Ni₂CaAs₂ in I4/mmm
functional: r2SCAN+rVV10
crystallographic density D_x: 6.33 g/cm³
cohesive energy: 4.37 eV/atom
N(E_F): 0.452 per eV per atom

AgRbF₂ in Pa3̄
functional: r²SCAN
crystallographic density D_x: 4.70 g/cm³
formation energy with respect to competing phases: 106 meV atom⁻¹
cohesive energy: 3.27 eV/atom

HgB₂O₃F₂ in P31m
functional: r2SCAN+rVV10
crystallographic density D_x: 6.83 g/cm³
formation energy with respect to competing phases: 6 meV atom⁻¹
cohesive energy: 5.20 eV/atom

AlCoO₄H₂ in R3̄m
functional: r2SCAN+rVV10
crystallographic density D_x: 4.18 g/cm³
formation energy with respect to competing phases: 19 meV atom⁻¹
cohesive energy: 5.00 eV/atom

vacancy-ordered double perovskite Cs2TeBr6 in Fm-3m
functional: r²SCAN
crystallographic density D_x: 4.27 g/cm³
formation energy with respect to competing phases: -112 meV atom⁻¹
cohesive energy: 2.54 eV/atom

MnCrAs in P4/nmm
functional: r2SCAN+rVV10
crystallographic density D_x: 6.38 g/cm³
formation energy with respect to competing phases: 27 meV atom⁻¹
cohesive energy: 3.72 eV/atom
N(E_F): 0.19 per eV per atom

NdC₄SeI in P3̄m1
functional: r²SCAN
crystallographic density D_x: 4.20 g/cm³
formation energy with respect to competing phases: 16 meV atom⁻¹
N(E_F): 0.00 per eV per atom

K3W4O12 in P4/mmm
functional: r²SCAN
crystallographic density D_x: 7.35 g/cm³
cohesive energy: 5.95 eV/atom
N(E_F): 0.18 per eV per atom

Zn₄Au₃ in I4̄3d
functional: GGA-PBE
crystallographic density D_x: 11.78 g/cm³
formation energy with respect to competing phases: 63 meV atom⁻¹
cohesive energy: 2.08 eV/atom
N(E_F): 0.32 per eV per atom

CuI in Fm-3m
functional: r2SCAN+rVV10
crystallographic density D_x: 6.95 g/cm³
formation energy with respect to competing phases: 221 meV atom⁻¹
cohesive energy: 2.77 eV/atom
N(E_F): 0.16 per eV per atom
measured: CuI (F-43m): density = 5.63 g/cm³ (298 K), cohesive energy = 2.66 eV per atom (heats of formation)

SnMn₂Se₂S₂ in Cmmm
functional: r²SCAN
crystallographic density D_x: 5.00 g/cm³
formation energy with respect to competing phases: 54 meV atom⁻¹
cohesive energy: 3.72 eV/atom

BaY2NiO5 in Immm
functional: r2SCAN+U
crystallographic density D_x: 6.11 g/cm³
formation energy with respect to competing phases: 0 meV atom⁻¹

TlSb₄F₁₃ in I4̄
functional: GGA-PBE
crystallographic density D_x: 4.77 g/cm³
formation energy with respect to competing phases: -9 meV atom⁻¹
cohesive energy: 3.83 eV/atom

Cr₂CsF₆ in C2
functional: r²SCAN
crystallographic density D_x: 3.57 g/cm³
formation energy with respect to competing phases: 74 meV atom⁻¹
cohesive energy: 4.40 eV/atom

CrBa₂F₆ in I4/mmm
functional: r2SCAN+U
crystallographic density D_x: 5.24 g/cm³

Lu₂Sr₃O₂F₈ in C2/m
functional: r²SCAN
crystallographic density D_x: 5.96 g/cm³
cohesive energy: 5.94 eV/atom

K₄Te₂CO₃ in P3̄m1
functional: r²SCAN
crystallographic density D_x: 2.89 g/cm³
formation energy with respect to competing phases: 15 meV atom⁻¹
cohesive energy: 3.95 eV/atom

Mg₂₄Li₅ in I4̄3m
functional: GGA-PBEsol
crystallographic density D_x: 1.55 g/cm³
N(E_F): 0.40 per eV per atom

vanadia in P4/nmm
functional: r2SCAN+U
crystallographic density D_x: 3.32 g/cm³
measured: V2O5 (Pmmn): density = 3.32 g/cm³ (293 K)

Li2FeCrO4 in Imma
functional: GGA-PBE
crystallographic density D_x: 4.29 g/cm³
formation energy with respect to competing phases: 26 meV atom⁻¹
cohesive energy: 4.90 eV/atom

Zr3Nb2N6 in C2/m
functional: r²SCAN
crystallographic density D_x: 6.80 g/cm³
formation energy with respect to competing phases: 84 meV atom⁻¹
cohesive energy: 6.89 eV/atom
N(E_F): 0.32 per eV per atom

TlAu₃Rb₂ in Pmma
functional: GGA-PBE
crystallographic density D_x: 8.56 g/cm³
formation energy with respect to competing phases: -24 meV atom⁻¹
cohesive energy: 2.40 eV/atom
N(E_F): 0.11 per eV per atom

Ni₁₆Ti₇Si₆ in Fm3̄m
functional: r2SCAN+rVV10
crystallographic density D_x: 6.96 g/cm³
formation energy with respect to competing phases: 37 meV atom⁻¹
cohesive energy: 5.56 eV/atom
N(E_F): 0.63 per eV per atom

SnBiBr₂ in P3̄m1
functional: vdW-DF-cx
crystallographic density D_x: 5.87 g/cm³
formation energy with respect to competing phases: 60 meV atom⁻¹